Simulation summary

With PBEsol on r2SCAN geometries, we obtain for a Fe_N center in tungsten mononitride (No. 221) a Fe magnetic moment of 1.92 μ_B.